Ge1 N4 Sc2 Zn1 in I-4
functional: WC
remark: doubtful: it includes the strain energy of another functional's geometry
formation energy: -0.97 eV per atom

B1 Mo2 P1 in P6_3/mmc
functional: PET-OMAD-S (machine-learned potential)
formation energy: -0.46 eV per atom

Ca4Au2AsP in P2/m
functional: HSE06 hybrid DFT
formation energy: -0.94 eV per atom

Al1 In2 Mg3 Y6 in Immm
functional: PET-OMat-S (machine-learned potential)
formation energy: -0.34 eV per atom